Within PBE, PdSn4 (#68) is found to have a calculated band gap of 0.00 eV.
GaIn3SSe3 (#6) was studied in HSE06@PBE, where its calculated band gap equals 1.21 eV.
Al3As5Ga3N (#157) was studied in PBEsol, where its calculated band gap equals 0.59 eV.
Within optB88-vdW, a (100) slab of CoGeIrSi (#4) (4.6 Å film) is found to have a calculated band gap of 0.00 eV.